| formula | space group | theory | remark | result |
|---|---|---|---|---|
| Rh2CuGe | No. 123 | DFT-PBEsol | - | single-crystal elastic constant C13 192.5 GPa; single-crystal elastic constant C33 294.3 GPa; single-crystal elastic constant C44 104.6 GPa; VRH Poisson's ratio 0.357; longitudinal sound velocity vl (polycrystalline) 5.424 km s⁻¹; speed of sound (shear waves, polycrystal) 2.556 km s⁻¹ |
| Rb2AuCl | No. 160 | DFT-PBEsol | - | single-crystal elastic constant C13 10.09 GPa; single-crystal elastic constant C33 27.98 GPa; single-crystal elastic constant C44 9.25 GPa; VRH Poisson's ratio 0.314; longitudinal sound velocity vl (polycrystalline) 2.173 km s⁻¹; speed of sound (shear waves, polycrystal) 1.131 km s⁻¹ |
| Hf2CO | P4/mmm | DFT-PBEsol | - | single-crystal elastic constant C13 88.11 GPa; single-crystal elastic constant C33 586.1 GPa; single-crystal elastic constant C44 98.98 GPa; VRH Poisson's ratio 0.265; longitudinal sound velocity vl (polycrystalline) 5.657 km s⁻¹; speed of sound (shear waves, polycrystal) 3.200 km s⁻¹ |
| SrMgNiGa | R3m | DFT-PBEsol | - | single-crystal elastic constant C13 25.76 GPa; single-crystal elastic constant C33 43.09 GPa; single-crystal elastic constant C44 20.27 GPa; ħω_p (directional average) 4.437 eV; in-plane Drude plasma frequency 5.188 eV; c-axis Drude plasma frequency 2.284 eV |
| ZnIn2Se4 | P-42m | optB88-vdW+U | - | single-crystal elastic constant C13 30.24 GPa; single-crystal elastic constant C33 52.26 GPa; single-crystal elastic constant C44 27.99 GPa; VRH Poisson's ratio 0.281; longitudinal sound velocity vl (polycrystalline) 3.476 km s⁻¹; speed of sound (shear waves, polycrystal) 1.919 km s⁻¹ |
| CdHg3Zn4S8 | No. 156 | DFT-PBEsol | - | single-crystal elastic constant C13 48.00 GPa; single-crystal elastic constant C33 124.5 GPa; single-crystal elastic constant C44 19.93 GPa; VRH Poisson's ratio 0.348; longitudinal sound velocity vl (polycrystalline) 4.092 km s⁻¹; speed of sound (shear waves, polycrystal) 1.974 km s⁻¹ |
| ScGaAl2N4 | No. 111 | DFT-PBEsol | - | single-crystal elastic constant C13 151.5 GPa; single-crystal elastic constant C33 243.5 GPa; single-crystal elastic constant C44 109.5 GPa; VRH Poisson's ratio 0.313; longitudinal sound velocity vl (polycrystalline) 8.393 km s⁻¹; speed of sound (shear waves, polycrystal) 4.377 km s⁻¹ |
| Mo2PtNi | No. 139 | DFT-PBEsol | - | single-crystal elastic constant C13 201.2 GPa; single-crystal elastic constant C33 450.5 GPa; single-crystal elastic constant C44 159.4 GPa; ħω_p (directional average) 5.897 eV; in-plane Drude plasma frequency 6.146 eV; c-axis Drude plasma frequency 5.367 eV |
| Li2GaBSe4 | I-4 | DFT-PBEsol | - | single-crystal elastic constant C13 40.50 GPa; single-crystal elastic constant C33 57.87 GPa; single-crystal elastic constant C44 33.24 GPa; VRH Poisson's ratio 0.301; longitudinal sound velocity vl (polycrystalline) 4.208 km s⁻¹; speed of sound (shear waves, polycrystal) 2.244 km s⁻¹ |
| NbPd2Cu | No. 123 | HISS | doubtful: it relaxed to a cell whose proportions differ from the given one's by over 8% | single-crystal elastic constant C13 149.0 GPa; single-crystal elastic constant C33 227.8 GPa; single-crystal elastic constant C44 29.03 GPa; largest atomic spin magnetic moment 1.407 μ_B; VRH Poisson's ratio 0.394; longitudinal sound velocity vl (polycrystalline) 4.564 km s⁻¹ |
| LuCuO2 | No. 194 | DFT-PBEsol | - | single-crystal elastic constant C13 103.1 GPa; single-crystal elastic constant C33 320.2 GPa; single-crystal elastic constant C44 14.44 GPa; VRH Poisson's ratio 0.372 |
| ScZr2Mg | I-4m2 | DFT-PBEsol | - | single-crystal elastic constant C13 55.88 GPa; single-crystal elastic constant C33 113.2 GPa; single-crystal elastic constant C44 45.70 GPa; ħω_p (directional average) 3.216 eV; in-plane Drude plasma frequency 3.394 eV; c-axis Drude plasma frequency 2.827 eV |